Simulation summary

## bare TiN(100) versus amorphous SiO2 with 4.1 OH per nm², initial uptake of tricarbonyl(trimethylenemethane)ruthenium after the inhibitor CF3COOH (100 Pa; a full layer wherever it stays), precursor at 10 Pa
transition-state theory on rev-vdW-DF2//r2SCAN+rVV10 (no better than guessing on published processes) results
remark: this method missed its lab check on sticking probabilities; first steps on ideal surfaces, not a film's selectivity; one patch of a glass that a learned potential made; the limits are for a further step that takes 1 s or no time; the reference surface relaxed to a lower form; the slab has a lower form; this approach missed its lab check on selectivity; uptake on TiN(100) may be too low
log₁₀ of uptake rate on TiN(100) over SiO2 (lower limit, 250 °C): -56.0
log₁₀ of uptake rate on TiN(100) over SiO2 (lower limit, 350 °C): -47.1
upper limit of the base-10 logarithm of the uptake rate on TiN(100) relative to SiO2 at 250 °C: -53.6
upper limit of the base-10 logarithm of the uptake rate on TiN(100) relative to SiO2 at 350 °C: -43.1